According to DFT-PBEsol, orthorhombic InNiCoSb (space group #51) (+3% biaxial strain in the (100) plane) has a longest center-to-vertex distance in the Ni coordination polyhedron of 2.658 Å and an out-of-plane strain normal to (100) of -2.638 %.
At the mBEEF level, MnCu2SO6 (space group R3) shows a maximum local spin moment of 4.497 μB.
At the rVV10 level, orthorhombic ReNbZr₂S₈ (space group #44) shows a heat of formation of -1.17 eV per atom.
According to DFT (r2SCAN), cubic ReKCsBr₆ (space group #216) (remark: not the ground state) has an average volume per atom of 33.6 Å3/atom.
At the DFT-PBEsol level, CrFe3PtNi (space group Pmm2) (at 2.5 GPa) (remark: doubtful) shows a cell length a of 2.570 Å, a lattice constant b of 3.525 Å, a unit-cell edge length c of 7.673 Å, a crystallographic density D_x of 11.31 g/cc, an average nearest-neighbor distance of 2.454 Å and an average of the 12 shortest interatomic distances from the Cr site of 2.510 Å.
At the DFT-PBEsol level, tetragonal In₃NiMn₂ (space group #123) (+2% biaxial strain in the (110) plane) shows a cell length a of 3.006 Å, a unit-cell edge length c of 10.89 Å, a crystallographic density D_x of 8.664 g/cc, an average nearest-neighbor distance of 2.739 Å, a shortest bond length from Ni to its first coordination sphere of 2.664 Å and a longest center-to-vertex distance in the Ni coordination polyhedron of 3.006 Å.
According to optB88-vdW, Na4IrS4 (space group C2/m) (remark: not the ground state) has a magnetization M of 0.32 μ_B/atom.
According to DFT (r2SCAN), orthorhombic CoZrSi (space group #62) (-1.5% biaxial strain in the (100) plane) has a cell length a of 6.523 Å, a lattice constant b of 3.788 Å, a unit-cell edge length c of 6.968 Å, a crystallographic density D_x of 6.877 g/cc, an average nearest-neighbor distance of 2.427 Å and a shortest bond length from Co to its first coordination sphere of 2.299 Å.